Calculated properties

Task: estimate the RPBE//rev-vdW-DF2 result for Ta(CH3)3(NH3)Cl2* → Ta(CH3)3Cl2* + NH3* on the N-terminated ε-TaN(10-11) surface (remark: the barrier may be far too high, as the path may not begin at the reactant's lowest pose).
Answer: activation energy from the adsorbed reactant 0.82 eV

Q: What does r²SCAN give for Si3Ge (space group P-4m2) with substitutional P occupying 6.25% of the Ge sublattice (7.5×10²⁰ atoms/cm³) (ordered alloy, periodic dopants in charge state q = 0, undoped lattice parameters from r2SCAN, w/o SOC) (remark: the same calculation in HSE06 missed its lab check)?
A: The optical effective mass for the same electron doping modeled by a rigid Fermi-level shift in the undoped host is 0.444 m_e and the unscreened plasmon energy of the undoped host at matched electron density in the rigid-band approximation (RBA) is 1.53 eV.

Task: estimate the GGA-PBEsol result for the band of the rock of GeH3 bonded to Ge (2 modes per cell) at the reacting site before the step GeH3* → GeH* + H2(g) (at the two atoms of one dimer (Ge-GeH3 and Ge-H)) on Si(001)-2×1 with all other surface sites capped by H (cell area 2.4 nm²) (remark: not checked against measurements; rough, from few k-points).
Answer: infrared intensity per cell, sum of the two in-plane polarizations 16 km/mol

Task: estimate the optB88-vdW//rev-vdW-DF2 result for the bond scission of adsorbed CH2C(O)CH2O that gives CH2C(O)CHO* and H* on copper (111) (remark: the same calculation in rev-vdW-DF2 missed its lab check).
Answer: activation energy from the adsorbed reactant 1.09 eV